DFT results

isolated Re adatom on Ir(111)
functional: transition-state theory on PBEsol with r2SCAN+rVV10's prefactor
remark: the same calculation in r2SCAN+rVV10 missed its lab check on barriers
adatom hop rate per path along the easy diffusion direction at 25 °C: 1.9 s⁻¹
adatom hop rate per path along the easy diffusion direction at 100 °C: 600 s⁻¹
adatom hop rate per path along the easy diffusion direction at 250 °C: 420000 s⁻¹
adatom hop rate per path along the easy diffusion direction at 400 °C: 1.6e+07 s⁻¹

one Mn adatom on strained Rh(111) (ε_xx = ε_yy = +1.5%)
functional: transition-state theory on r2SCAN+rVV10 with PBEsol's prefactor
remark: not checked against measurements; the slab's magnetism may be an artefact; only a scale, as the barrier is under 3 kT
adatom hop rate per path along the easy diffusion direction at 250 °C: 1.5e+11 s⁻¹
adatom hop rate per path along the easy diffusion direction at 400 °C: 2.8e+11 s⁻¹

single Al adatom on monolayer h-BN under 3% of biaxial tension
functional: transition-state theory on PBEsol with r2SCAN+rVV10's prefactor
remark: the same calculation in r2SCAN+rVV10 missed its lab check on barriers; only a scale, as the barrier is under 3 kT
adatom hop rate per path along the easy diffusion direction at 25 °C: 2.4e+11 s⁻¹
adatom hop rate per path along the easy diffusion direction at 100 °C: 4.2e+11 s⁻¹
adatom hop rate per path along the easy diffusion direction at 250 °C: 8.2e+11 s⁻¹
adatom hop rate per path along the easy diffusion direction at 400 °C: 1.2e+12 s⁻¹